Simulation summary

When Ti7Ga2O6 (space group C2/m) is calculated with PBEsol+DMFT, the maximum long-time d-shell magnetic moment in the paramagnetic phase is 0.221 Bohr magnetons, the maximum short-time (τ = 0) d-shell moment is 1.522 Bohr magnetons and the effective mass enhancement is 1.273.
We ran SevenNet-l3i5 (machine-learned potential) on Zr6CuSn (space group Pm-3) (+2% strain applied along the [111] axis) and found that its E_strain is 1.168 meV/atom and its tension-positive uniaxial stress is 0.897 GPa.
We ran AM05 on Ca4Ni4AlCd (space group Pmmm) (on the lattice of Ca4Pt4AlCd) and found that its calculated VBM–CBM gap is 0.00 eV.
We ran MS0 on Y2Ga2Ge2N (space group I4/mmm) and found that its DOS within ~0.2 eV of EF is 0.351 states/eV per atom.